DFT results

Rhodium incorporated on the platinum sublattice in PtCu3 [Pm-3m] (1 in 8) was studied in vdW-DF2, where its density of states within about 0.4 eV of the Fermi level equals 0.533 states/eV per atom.
Within r2SCAN meta-GGA, Ti2FeRh5B2 [P4/mbm] is found to have a density of states within about 0.4 eV of the Fermi level of 0.648 states/eV per atom, a spin polarisation near the Fermi level of -5.84 % and a largest spin moment on one atom of 3.389 μB.
Within HSE06 hybrid DFT, Hf2ZrNi4Ge2Si2 [Imm2] is found to have a density of states within about 0.4 eV of the Fermi level of 0.266 states/eV per atom and an energy of mixing from Zr3Ni4Ge2Si2 and Hf3Ni4Ge2Si2 in the Immm structure of 6.266 meV/atom.
Within r2SCAN meta-GGA, the neutral molybdenum vacancy in MoCuAl4 [I4/mmm] (24-atom cell) is found to have a density of states within about 0.4 eV of the Fermi level of 0.331 states/eV per atom.
Within SCAN+rVV10, a neutral phosphorus-on-calcium antisite defect in CaRh4P3 [P4/mmm] (32-atom cell) is found to have a density of states within about 0.4 eV of the Fermi level of 0.362 states/eV per atom.
Magnesium incorporated on the silver sublattice in AgCu4Bi [F-43m] (1 in 4) was studied in GGA-PBEsol (remark: doubtful), where its density of states within about 0.4 eV of the Fermi level equals 0.261 states/eV per atom.
Within HISS+SOC, germanium incorporated on the silicon sublattice in Y2PtSi3 [P6/mmm] (1 in 12) is found to have a density of states within about 0.4 eV of the Fermi level of 0.247 states/eV per atom.
MgAg5Ga6 [C2/m] was studied in HISS, where its density of states within about 0.4 eV of the Fermi level equals 0.267 states/eV per atom.
Iron incorporated on the manganese sublattice in MnAl6 [Cmcm] (1 in 4) was studied in r2SCAN meta-GGA, where its density of states within about 0.4 eV of the Fermi level equals 0.289 states/eV per atom.
Within r2SCAN meta-GGA, cobalt incorporated on the manganese sublattice in TaMnIrRh [I-4m2] (1 in 8) (remark: doubtful: it relaxed to a cell whose proportions differ from the given one's by over 8%) is found to have a density of states within about 0.4 eV of the Fermi level of 0.487 states/eV per atom, a spin polarisation near the Fermi level of 0.21 %, a net spin moment of the cell of 1.934 μB and a largest spin moment on one atom of 4.076 μB.
Ca2Ni12P7 [P-6] was studied in optB88-vdW, where its density of states within about 0.4 eV of the Fermi level equals 0.550 states/eV per atom.
Within vdW-DF-C09, Mg5VRh6 [Cmmm] is found to have a density of states within about 0.4 eV of the Fermi level of 0.475 states/eV per atom.
Within GGA-PBEsol, Ta2RuCo5 [Cmmm] is found to have a density of states within about 0.4 eV of the Fermi level of 1.097 states/eV per atom.
The neutral palladium vacancy in ScPdGa [P-6m2] (36-atom cell) was studied in GGA-PBEsol, where its density of states within about 0.4 eV of the Fermi level equals 0.651 states/eV per atom.
Magnesium incorporated on the zinc sublattice (site 2 of 3) in Y2AgZn4Al3 [C222] (1 in 12) was studied in r2SCAN meta-GGA (remark: doubtful), where its density of states within about 0.4 eV of the Fermi level equals 0.359 states/eV per atom.
ZrTe3 [P21/m] was studied in LAK, where its density of states within about 0.4 eV of the Fermi level equals 0.280 states/eV per atom.
Sn substituting for Sb in Au3Sb2 [Ibam] (1 in 12) was studied in DFT-LDA, where its density of states within about 0.4 eV of the Fermi level equals 0.405 states/eV per atom.
The neutral selenium vacancy (next to 3 Pt) in TaPtS2Se2 [P3m1] (24-atom cell) was studied in HSE06 hybrid DFT, where its density of states within about 0.4 eV of the Fermi level equals 0.285 states/eV per atom.
Tin incorporated on the germanium sublattice (4-fold site) in La2AgZn4Ge3 [C222] (1 in 9) was studied in r2SCAN meta-GGA, where its density of states within about 0.4 eV of the Fermi level equals 0.257 states/eV per atom.
The neutral palladium vacancy (site 6 of 6) in Pd15CuIn4 [P4/mmm] (40-atom cell) was studied in r2SCAN meta-GGA, where its density of states within about 0.4 eV of the Fermi level equals 0.719 states/eV per atom.
A neutral Al-on-As antisite (next to 1 Al and 3 Ga) in Ga2Al2N3As [P1] (32-atom cell) was studied in HISS, where its density of states within about 0.4 eV of the Fermi level equals 0.082 states/eV per atom.
Ge substituting for Cu in CuAl2O4 [Fddd] (1 in 4) was studied in optB88-vdW, where its density of states within about 0.4 eV of the Fermi level equals 0.405 states/eV per atom, its spin polarisation near the Fermi level equals -43.66 %, its net spin moment of the cell equals 1 μB and its largest spin moment on one atom equals 0.295 μB.
SrPdSi3 [I4mm] was studied in r2SCAN meta-GGA, where its density of states within about 0.4 eV of the Fermi level equals 0.313 states/eV per atom.
Ti substituting for Y in MgYCu2 [Fm-3m] (1 in 8) was studied in BEEF-vdW, where its density of states within about 0.4 eV of the Fermi level equals 0.666 states/eV per atom.
Ta2NbMoSe8 [Imm2] was studied in r²SCAN+rVV10, where its density of states within about 0.4 eV of the Fermi level equals 0.570 states/eV per atom.
MoNiCu2 [P4mm] was studied in r²SCAN+rVV10, where its density of states within about 0.4 eV of the Fermi level equals 0.635 states/eV per atom.
Within HSE06 hybrid DFT, Sr substituting for La in CaLaCo4Ge4 [P4/mmm] (1 in 4) is found to have a density of states within about 0.4 eV of the Fermi level of 0.280 states/eV per atom.
Within vdW-DF-cx, AlB3N3P [Imm2] is found to have a density of states within about 0.4 eV of the Fermi level of 0.159 states/eV per atom.
Within HSEsol, TaNbWAl9 [Fmm2] is found to have a density of states within about 0.4 eV of the Fermi level of 0.248 states/eV per atom.
Within DFT-LDA, lithium incorporated on the zirconium sublattice in rocksalt ZrN (12.5% Li) is found to have a density of states within about 0.4 eV of the Fermi level of 0.255 states/eV per atom.
Within r²SCAN-L, Hf5Te4 [I4/m] is found to have a density of states within about 0.4 eV of the Fermi level of 0.587 states/eV per atom.
Within HSE12s, selenium incorporated on the sulfur sublattice in Ti5S4 [I4/m] (1 in 12) is found to have a density of states within about 0.4 eV of the Fermi level of 0.537 states/eV per atom.